| Formula | Symmetry | System | Functional | Remark | Result | observed |
|---|---|---|---|---|---|---|
| Ti3MoCN3 | Amm2, No. 38 | -3% (001) biaxial strain | r2SCAN meta-GGA | - | D(E) averaged from about 0.2 eV below to about 0.2 eV above EF 0.279 states/eV per atom | - |
| NiSb | F-43m, No. 216 | - | rSCAN | - | D(E) averaged from about 0.2 eV below to about 0.2 eV above EF 0.792 states/eV per atom; avg. Fermi velocity vF 7.197 10⁵ m/s; relative energy E_rel (reference: P63/mmc structure) 472.2 meV/atom | - |
| FeB-type TiSi | - | - | RPBE | - | D(E) averaged from about 0.2 eV below to about 0.2 eV above EF 0.961 states/eV per atom | - |
| Hf2Pb3C3Sn2 | R3m, No. 160 | - | DFT (PBEsol) | - | D(E) averaged from about 0.2 eV below to about 0.2 eV above EF 0.482 states/eV per atom | - |
| MnGe4Se2Te3 | I4mm | +2% uniaxial strain along [001] | DFT (PBE) | doubtful | D(E) averaged from about 0.2 eV below to about 0.2 eV above EF 0.085 states/eV per atom; spin polarisation in the vicinity of the Fermi level 16.68 %; strain energy Es 1.918 meV/atom | - |
| CrTe2 | - | sheet, uniaxially strained in-plane by +2%, normal to a shortest lattice vector | DFT (PBE) | - | D(E) averaged from about 0.2 eV below to about 0.2 eV above EF 0.556 states/eV per atom; spin polarisation in the vicinity of the Fermi level 64.23 %; maximum atom-resolved spin moment 2.904 μ_B | - |
| antiperovskite Sc3AlC | Pm-3m | on the lattice of Sc3GaC | SCAN | doubtful | D(E) averaged from about 0.2 eV below to about 0.2 eV above EF 0.131 states/eV per atom | - |
| TiTaC2 | R-3m, No. 166 | - | DFT (PBE) | - | D(E) averaged from about 0.2 eV below to about 0.2 eV above EF 0.301 states/eV per atom; avg. Fermi velocity vF 6.644 10⁵ m/s | - |
| L10 NiFe | P4/mmm | at 5 GPa | PW91 | - | D(E) averaged from about 0.2 eV below to about 0.2 eV above EF 0.596 states/eV per atom; avg. Fermi velocity vF 4.984 10⁵ m/s; spin polarisation in the vicinity of the Fermi level -47.41 %; maximum atom-resolved spin moment 2.684 μ_B | Fe0.5Ni0.5 (alloy, Fm-3m) at ambient pressure: ordered moment = 2.54 μB (single crystal, for Fe, 300 K, disordered, neutron scattering) |
| HfSi2 | Immm, No. 71 | - | DFT-LDA | - | D(E) averaged from about 0.2 eV below to about 0.2 eV above EF 0.562 states/eV per atom; avg. Fermi velocity vF 5.791 10⁵ m/s; relative energy E_rel (reference: Fddd structure) 185.6 meV/atom | - |
| C54 TiSi2 | - | (001) in-plane biaxial strain of +1.5%, no out-of-plane cell relaxation | DFT (PBEsol) | - | D(E) averaged from about 0.2 eV below to about 0.2 eV above EF 0.376 states/eV per atom | - |
| VNb2CN2 | C2, No. 5 | in the unit cell of TaNb2CN2 | rSCAN | - | D(E) averaged from about 0.2 eV below to about 0.2 eV above EF 0.562 states/eV per atom | - |
| Ge | Ia-3, No. 206 | - | DFT (PBEsol) | - | D(E) averaged from about 0.2 eV below to about 0.2 eV above EF 0.204 states/eV per atom; isotropic shear modulus μ (Hill approximation) 41.03 GPa; modulus of elasticity (Hill average) 101.8 GPa; relative energy E_rel (reference: Cmcm structure) 22.65 meV/atom; isotropic Poisson ratio (VRH) 0.241; estimated Vickers hardness (empirical correlation) 6.196 GPa | Ge (Fd-3m): Young's modulus = 131.6 GPa (isotropic aggregate from single-crystal data), Poisson's ratio = 0.28; Ge (diamond, Fd-3m): shear modulus = 56.6 GPa (isotropic polycrystal average), Vickers hardness = 780 kgf/mm² |
| CoNiZnSn | P4mm, No. 99 | (001) in-plane biaxial strain of +2.4%, no out-of-plane cell relaxation | DFT-LDA | - | D(E) averaged from about 0.2 eV below to about 0.2 eV above EF 0.707 states/eV per atom; spin polarisation in the vicinity of the Fermi level 2.03 %; maximum atom-resolved spin moment 0.565 μ_B | - |
| HfZr2Ti2N5 | R3m, No. 160 | -1.5% (0001) biaxial strain | DFT (PBEsol) | - | D(E) averaged from about 0.2 eV below to about 0.2 eV above EF 0.351 states/eV per atom; average in-plane stress (tensile positive) -7.856 GPa | - |
| BaCuSnO4 | I4mm | at 8 GPa | r2SCAN+rVV10 | doubtful | D(E) averaged from about 0.2 eV below to about 0.2 eV above EF 0.114 states/eV per atom | - |